{"compound": "chalcopyrite cadmium tin arsenide(110) surface", "system": "film thickness 4.3 Å", "method": "DFT (PBEsol)", "theoretical minimum vertical band gap [eV]": 1.153, "expt.": "bulk CdSnAs2 (chalcopyrite, I-42d): band gap 0.26 eV (298 K)"}
{"compound": "EuGe2-type strontium digermanide(112̄0) surface", "system": "film thickness 10.3 Å", "method": "hybrid DFT (HSE06)", "theoretical band gap [eV]": 0.00}
{"compound": "Hf₂S (dihafnium sulfide)", "space_group": "P6₃/mmc, hexagonal", "system": "(101̄0)-oriented surface, film thickness 5.8 Å", "method": "DFT (PBEsol)", "mean nearest-neighbor separation [Å]": 2.516, "slab thickness between the outermost nuclei [Å]": 4.431, "shortest interatomic distance [Å]": 2.486}
{"compound": "WMoSeSTe₂", "system": "2D sheet", "method": "DFT (r2SCAN)", "CBM effective mass [m_0]": 0.52}
{"compound": "Heusler ZrCu₂Al(110) surface", "space_group": "Fm3̄m, cubic", "system": "film thickness 8.7 Å", "method": "DFT-LDA", "WF [eV]": 4.27}
{"compound": "TiW₂(110) surface", "space_group": "C2/m, monoclinic", "system": "film thickness 7.8 Å", "method": "DFT-LDA", "remark": "doubtful: it includes the strain energy of another functional's geometry", "γ_surf [J m⁻²]": 3.34}
{"compound": "VPtSe₂Te₂", "space_group": "Pm, monoclinic", "system": "Se-site As (As(Se)) (next to 2 Pt and 1 V), 1 out of 8", "method": "DFT (PBE)", "electronic density of states near the Fermi level (within about 0.4 eV) [states/eV per atom]": 0.457, "near-E_F spin polarization [%]": 44.45, "net magnetic moment of the simulation cell (spin only) [Bohr magnetons]": 3.805, "largest on-site spin moment [Bohr magnetons]": 1.206}
{"compound": "In2GaAlO6", "space_group": "R3", "system": "neutral Al vacancy, 40-atom cell, from the pure elements", "method": "SevenNet-l3i5 (machine-learned potential)", "formation energy E_f [eV]": 11.10}